DFT results

## L12 TiIr3 in Pm-3m, r2SCAN-relaxed structure
HSE06 + Boltzmann transport with a constant mean free path results
remark: not checked against measurements
transverse orbital magnetoresistance Δρ/ρ (averaged over three axes, with field times mean free path at 100 T nm): 0.76 %
transverse orbital magnetoresistance Δρ/ρ (averaged over three axes, with field times mean free path at 1000 T nm): 26 %
longitudinal orbital magnetoresistance Δρ/ρ (averaged over three axes, with field times mean free path at 100 T nm): 0.23 %
longitudinal orbital magnetoresistance Δρ/ρ (averaged over three axes, with field times mean free path at 1000 T nm): 6.5 %

## amorphous Al2O3 film surface with an areal OH density of 7.2/nm², reaction O-H* + Hf(NMe2)4 → O-Hf(NMe2)3* + HNMe2 (Hf(NMe2)4 = tetrakis(dimethylamido)hafnium) at a full inhibitor layer of bis(dimethylamino)dimethylsilane (bound by SiMe2(NMe2)2 + H* → SiC4H12N* + C2H7N; 1.8 per nm²), less one molecule per cell,, surface cell area 1.11 nm², p = 10 Pa
transition-state theory on HSE06-D3(BJ)//r2SCAN+rVV10 results
remark: not checked against measurements; crowded by its periodic images; one patch of a glass that a learned potential made; other bonds change too; the slab has a lower form; with estimated vibrations
log10 of the net rate per site in s⁻¹, ignoring competing reactions (150 °C): 4.1
log10 of the net rate per site in s⁻¹, ignoring competing reactions (250 °C): 4.1
log10 of the net rate per site in s⁻¹, ignoring competing reactions (350 °C): 4.0

## gaseous GaMe2Ph⁺, doublet, cation of: dimethyl(phenyl)gallium
ωB97X-D3(BJ) results
zero-point energy: 4.391 eV

## Hf2Ga3 in Fdd2, r2SCAN structure, axes c < a < b
r2SCAN with spin–orbit coupling + Boltzmann transport with a constant relaxation time results
remark: the same calculation in r2SCAN missed its lab check on Hall coefficients for a constant mean free path
ordinary weak-field Hall coefficient at 295 K (negative if electron-like) (field along a): 2.42 ×10⁻¹⁰ m³/C
ordinary weak-field Hall coefficient at 295 K (negative if electron-like) (field along b): 0.495 ×10⁻¹⁰ m³/C
ordinary weak-field Hall coefficient at 295 K (negative if electron-like) (field along c): 5.69 ×10⁻¹⁰ m³/C
ordinary weak-field Hall coefficient at 295 K (negative if electron-like) (averaged over directions): 2.87 ×10⁻¹⁰ m³/C